B2GP-PLYP-D3(BJ)//ωB97X-D3(BJ) run on TeH(CF3)(g) dissociating to TeH(g) and CF3(g) (remark: not checked against measurements) finished: 0 K bond dissociation energy = 2.08 eV
ωB97M-V//ωB97X-D3(BJ) run on gaseous AlFCl2, name: dichlorofluoroaluminium (remark: not checked against measurements) finished: vertical EA = 0.06 eV, AEA = 1.12 eV, vertical photodetachment energy of the anion = 2.35 eV
B3LYP-D4/C-PCM with 12 explicit outer waters run on [Sn(C2H3N3)(OH)(H2O)2]+ in aqueous media, seesaw, singlet, ligand bound by 1 ring N, protonated at ring N; ligand, in any protonation state: 1,2,4-triazole finished: average distance from tin to the nitrogen donor in the ligand's ring = 2.304 angstrom, Sn–O(H) bond length (avg.) = 2.093 angstrom, mean bond length ⟨Sn–Ow⟩ = 2.538 angstrom, H-bond count with outer waters (solute as donor) = 6, number of hydrogen bonds accepted from outer-sphere water molecules = 4
r2SCAN molecular dynamics run on carbon in Fd-3m, C primary knock-on atom (PKA), bonded to 4 C, 184-atom cell at 0 K, kicked along [-1 -0.48 0.9], 16° from pointing at a bonded neighbour, on a line that passes 0.4 Å from the C atom 1.5 Å ahead, one trajectory after a recoil of 56.3 eV finished: time to peak potential energy = 34.6 fs, PKA displacement at the potential energy maximum = 1.89 angstrom, minimum C–C pair separation r_min attained in the simulation box = 0.87 angstrom
DFT-LDA run on wurtzite Al0.75Sc0.25N alloyed with Y at 4.17% of the cation sites, stress-free, one quasi-random Al34Sc12Y2N48 cell (remark: the same calculation in r2SCAN+rVV10 missed its lab check) finished: ε∞ perpendicular to c = 5.30, ion-clamped dielectric constant parallel to c = 5.53
r2SCAN+rVV10//rev-vdW-DF2 run on SiHI2/Mo(111) (remark: the same calculation in rev-vdW-DF2 missed its lab check; some starts fell apart, so it may be short-lived) finished: E_form (ref. HI(g), SiH4(g), H2(g)) = -4.65 eV
GGA-PBEsol run on zinc blende GaN doped with Hf on 18.8% of cation sites, charge-compensated by cation vacancies on 6.25% of cation sites, stress-free, one quasi-random Ga36Hf9N48 cell (remark: not checked against measurements) finished: cell parameter a = 4.570 angstrom
r2SCAN ΔSCF on r2SCAN+rVV10 geometries run on bare RuAl(110) surface, C atom (bonded to 3 F and C) of intact adsorbed CF3COOH, coverage 1.00 per nm² (remark: not checked against measurements) finished: vacuum-referenced C 1s binding-energy shift (work function of the adsorbate-free surface added) vs. gas-phase CF3COOH (C bonded to 3 F and C) = -2.65 eV, initial-state contribution to the C 1s core-level shift relative to C bonded to 3 F and C in gas-phase CF3COOH (work function of the adsorbate-free surface added) = -0.25 eV, screening contribution to the C 1s binding energy shift with respect to C bound to 3 F and C in gaseous CF3COOH (adsorbate-free surface work function added) = -2.40 eV
PBEsol ΔSCF on r2SCAN+rVV10 geometries run on bare TiN(100) surface, C atom (bonded to H and 2 N; C-N 1.33 to 1.35 Å) of intact adsorbed 1,2,4-triazole, coverage 0.86 per nm² (remark: its lab check passed, but had no case like this) finished: carbon 1s electron binding energy below the Fermi level after calibration against a single experimental peak = 286.47 eV
r²SCAN run on L12 Al3Sc in Pm-3m, Ti on Al's site (remark: not checked against measurements) finished: V_rel = 6.0 Å^3, solute local moment = 1.3 Bohr magnetons, defect-induced magnetic moment change ΔM = 2.1 Bohr magnetons, minimum dE_f/dε over defect orientations for biaxial tensile strain in the (001) plane = -75 meV/%, max. slope of formation energy vs. (001) in-plane biaxial tensile strain across orientational variants of the defect = -19 meV/%, strain sensitivity of the defect formation energy under [100] uniaxial tensile stress, signed minimum over orientations = -54 meV/%
GGA-PBEsol run on wurtzite GaN alloyed with Nd at 4.17% of the cation sites, stress-free, one quasi-random Ga46Nd2N48 cell, single domain (remark: the same calculation in r2SCAN+rVV10 missed its lab check) finished: piezoelectric coefficient d33 = 3.4 pm/V, piezoelectric coefficient d31 = -1.7 pm/V, piezoelectric coefficient d15 = -3.9 pm/V, thin-film piezoelectric coefficient d33,f along c, substrate-clamped = 2.37 pm/V
r2SCAN+rVV10 run on C2H2 on clean Cu(111), coverage 1.14 per nm², intact finished: deformation energy of the substrate = 0.16 eV, adsorbate strain energy (distortion/interaction analysis) = 2.96 eV, interaction energy of adsorbate and substrate frozen in their adsorbed geometries = -4.97 eV, dispersion component of the adsorption energy from the nonlocal correlation functional = -0.25 eV, change in zero-point vibrational energy on adsorption = 0.06 eV, highest harmonic vibrational frequency of the adsorbate = 3072 cm⁻¹
rev-vdW-DF2 run on cobalt diphosphide in P21/c (remark: not checked against measurements) finished: enthalpy of formation at 298 K from solid Co and black phosphorus (harmonic approximation) = -0.585 eV per atom
PBE0-D3(BJ)//ωB97X-D3(BJ) run on gas-phase pre-insertion complex of IrCl(CO)3 and SiH2 leading to Ir(SiH2Cl)(CO)3, singlet (remark: not checked against measurements) finished: relative enthalpy at 298 K (vs. separated reactants) = -172.3 kJ/mol
r²SCAN run on amorphous InGaZnO4 of low density (5.53 g/cm³), In atom (bonded to 5 O; 3.71 Å from the defect) at an O vacancy holding two H (charge +2; as one H on metal and a hydroxyl; the missing O was bonded to 4 In; nearest metals In at 2.3 Å, In at 2.3 Å, In at 2.3 Å, In at 2.6 Å and Ga at 3.6 Å) (remark: not checked against measurements; a learned potential made the glass; without the cell's charged background, about 0.2 eV higher per unit of positive charge; with the core hole its sign may differ) finished: In 1s XPS binding energy shift (initial-state approximation) referenced to the mean of all In sites in the defect-free film = 0.16 eV, change in the atom's initial-state In 1s binding energy on introducing the defect = 0.12 eV
transition-state theory on r2SCAN+rVV10 run on W (110), bare, reaction Hf(OtBu)4 → Hf(OtBu)3* + OtBu* (Hf(OtBu)4 = tetrakis(tert-butoxo)hafnium) at a full inhibitor layer of acetic acid (bound by AcOH → C2H3O2* + ½ H2; 7.4 per nm²), less one molecule per cell,, 1.48 nm² cell, gas at 10 Pa (remark: not checked against measurements; from a constrained structure, not a true saddle; the inhibitors move aside, over an unknown barrier; with estimated vibrations) finished: log10 of the prefactor of the reaction from the adsorbed state in s⁻¹ at 250 °C = 9.8, log10 of the forward rate constant from the adsorbed state (s⁻¹) at 250 °C = -40.9
ωB97X-D3(BJ) run on gaseous SiCl2Br⁻, singlet, anion of: bromodichlorosilyl radical finished: zero-point energy EZP = 0.101 eV
r2SCAN-D4/SMD//B3LYP-D4 run on the aqueous cleavage of the W-O bond of WO2(OH)-OWO2OH (a cluster model of WO3) by HO2⁻ (keeping its O-O bond), 3 further explicit waters, etchant at 1 mol/L, a path on which the metal first binds the new group (remark: this method missed its lab check; includes the metal's uptake of water; the metal may hold too few waters; forms with a further bridge, which can be much lower, were left out) finished: Gibbs free energy of the reactant complex relative to the separated reactants at 25 °C = -101.7 kJ/mol, Gibbs free energy of the first intermediate (bond intact, new non-water ligand on the metal) relative to the separated reactants at 25 °C = -98.2 kJ/mol, G_rel of intermediate 2 after coordination of a new non-water ligand to the metal and before bond cleavage (25 °C, reference: separated reactants) = -97.9 kJ/mol, ΔG of the product complex vs. separated reactants (25 °C) = -87.3 kJ/mol
r2SCAN+rVV10 run on pseudomorphic Ru on clean cubic TaN(100) (remark: this method missed its lab check on wetting; includes a change of the substrate itself; a form with a torn or sheared substrate is lower; a soft, vacancy-free slab, unlike the real crystal; the slab's layers can slide, which moves energies by 0.2 eV) finished: formation energy per atom of monolayer 3 relative to the unstrained bulk metal = 0.21 eV
B2GP-PLYP-D3(BJ)//ωB97X-D3(BJ) run on gas-phase ion-pair formation e⁻ + Mo(EtCp)(CO)(NO) → Mo(CO)(NO)⁺ + EtCp⁻ + e⁻ (remark: not checked against measurements; the double hybrid and the other functionals disagree) finished: 0 K thermochemical threshold energy = 11.15 eV
r2SCAN+rVV10//rev-vdW-DF2 run on an adlayer of atomic Cl on N-terminated ε-TaN(10-11), 1.12 nm² cell (remark: not checked against measurements; the surface itself rearranges; lies above a mixture of thinner and denser layers in rev-vdW-DF2) finished: average formation energy per adsorbate at a coverage of 11.6 nm⁻², relative to gas-phase Cl2 = -2.13 eV
HSE06 on r2SCAN geometries run on amorphous oxide with a metal composition of In:Ga:Zn = 2:1:1, Ga atom (neighbours O at 1.87, 1.92, 1.96 and 2.07 Å; nearest metal Zn at 2.94 Å; 1.86 Å from the defect) with the most spin in its sphere at an O vacancy (charge +1; the missing O was bonded to 1 In, 2 Ga and 1 Zn; nearest metals Ga at 1.8 Å, Ga at 1.9 Å, In at 2.2 Å, Zn at 2.2 Å and In at 3.7 Å) (remark: a learned potential made the glass; this form is never the stable one in HSE06) finished: s-orbital spin population in the atom's PAW sphere = 0.033 electrons, p-projected spin density integrated over the atomic PAW sphere = 0.048 electrons, d-orbital spin population in the atom's PAW sphere = 0.012 electrons
HISS run on V_O complex with 2 N replacing 2 neighboring O, near the a-Al2O3/a-InGa3Zn2O8 interface, 0.3 Å into the amorphous InGa3Zn2O8 from interface 1 (remark: one site in one model; includes a wider rearrangement of the stack; the same calculation in HSE06 missed its lab check) finished: Fermi level above the amorphous InGa3Zn2O8 VBM at which charge states +3 and 0 have equal formation energy = 2.66 eV
r2SCAN+rVV10 run on α-PdCl2(110), reaction Pd(NH3)* + NH3(g) → Pd(NH3)2* at a top Pd atom (originally bonded to 4 Cl), 1.55 nm² cell (remark: not checked against measurements) finished: reaction energy ΔE for taking up the ligand = -1.25 eV
r²SCAN run on amorphous oxide with a metal composition of In:Ga:Zn = 2:1:2, H atom (neighbours In at 1.88 Å (which has 5 O), In at 1.89 Å (4 O); nearest O at 2.45 and 2.60 Å) at an O vacancy holding one H (charge -1; as H on metal; the missing O was bonded to 3 In and 1 Ga; nearest metals Ga at 1.6 Å, In at 2.2 Å, In at 2.4 Å, In at 2.5 Å and Ga at 3.4 Å) (remark: such values missed their lab check, which had only other elements; a learned potential made the glass; the structure isn't a minimum in HSE06; it may ionize in a larger cell; metals trap two of the electrons, and in HSE06 such forms are almost never as stable as charge +1) finished: C_Q(²H) = 0.073 MHz, η (EFG) = 0.12
r2SCAN with semicore states run on amorphous oxide of In and Zn in the atomic ratio 2:1, O atom (bonded to 3 In and 1 Zn at 2.01 to 2.23 Å), defect-free, quenched sample 2 (remark: such values missed their lab check; a learned potential made the glass) finished: ¹⁷O quadrupolar coupling constant C_Q = -2.07 MHz
r2SCAN on r2SCAN+rVV10 geometries run on amorphous Si3N4, one He atom, at one cell's bottleneck, in a ring of 4 Si and 4 N atoms, centred 1.39 Å from the nearest atom of the undisturbed glass, closest contact He to N 2.04 Å (remark: not checked against measurements; a learned potential made the glass) finished: ETS − E_gas for permeation (TS: highest point of the easiest path through the glass, gas: free-gas reference state) = 2.25 eV, ETS − E_min for diffusion (TS: highest point of the easiest path through the glass, min: lowest-energy site) = 2.08 eV
r2SCAN with a full core hole run on amorphous In2O3, O atom (neighbours In at 2.12 Å (which has 4 O), In at 2.14 Å (5 O), In at 2.17 Å (6 O)), defect-free, quenched sample 3, 1 eV broadening, energy scale calibrated to ZnO's measured peak (remark: not checked against measurements; a learned potential made the glass) finished: cross section at the 1st of 4 maxima in the O K-edge NEXAFS spectrum = 0.86 Mb, σ_abs at O K-edge peak 2 of 4 = 0.82 Mb, O K-edge XANES intensity at the top of peak 3 of 4 (as a cross section) = 0.69 Mb, oxygen K-edge X-ray absorption cross section at peak 4 of 4 = 0.34 Mb
GGA-PBEsol run on polar o-HfO2 with 3.12% of the cations replaced by Ba and 1.56% of the O sites left vacant as compensation, (111) film at -1% biaxial strain, one quasi-random Hf31BaO63 cell, single domain, axis 1 the long one and 3 along the polarization as counted from fluorite (remark: not checked against measurements) finished: piezoelectric tensor element e33 = -1.56 C/m², piezoelectric tensor element e31 = -1.36 C/m², piezoelectric tensor element e32 = -1.62 C/m², piezoelectric tensor element e15 = -0.19 C/m², piezoelectric tensor element e24 = 0.61 C/m²
r²SCAN run on nickel monoaluminide in Pm-3m, under a constant hydrostatic pressure of 8 GPa, in tension along [100], other stresses relaxed, stress and strain counted from the hydrostatic state finished: [010] lateral strain at a longitudinal tensile strain of 1% = -0.4 %, [010] lateral strain at a longitudinal tensile strain of 2.5% = -1.0 %, [010] lateral strain at a longitudinal tensile strain of 5% = -1.9 %, [010] lateral strain at a longitudinal tensile strain of 7.5% = -2.9 %, [010] lateral strain at a longitudinal tensile strain of 10% = -3.8 %, [010] lateral strain at a longitudinal tensile strain of 12.5% = -4.7 %
RPBE run on AsH3 on bare C54-phase TiSi2(001), coverage 0.64 per nm², intact (remark: not checked against measurements; the thin slab distorts; the surface is metastable, as it has a lower form; at best metastable, as a reacted form is lower in r2SCAN+rVV10) finished: Ead (negative values indicate attraction to the surface) = -0.44 eV
PBE0-D3(BJ)/SMD//B3LYP-D4 with no outer waters run on aqueous conversion of [As(C2H4NO2)(OH)5]⁻ (octahedral, singlet, ligand bound by 1 amine N) to [AsO2(C2H4NO2)(OH)]⁻ (tetrahedral, singlet, ligand bound by 1 amine N), balanced by liquid water; ligand, in any protonation state: glycinate (remark: not checked against measurements) finished: standard Gibbs free energy change at 25 °C = -10.2 kJ/mol